r2SCAN+rVV10 predicts that a Si DB backed by three Si atoms near the Si(001)/HfSiO4 interface (0.6 Å into the Si from interface 1, the upper (001) face of Si against HfSiO4, total charge 0, reaction: Si• + H2S → Si-SH + H) (remark: one path at one site in one model; the released atom ends up bonded, not free; an end point may not be fully relaxed; the path dips below its start; not checked against measurements) has an initial-state energy relative to the isolated neutral dangling bond and gas-phase H2S of 0.02 eV.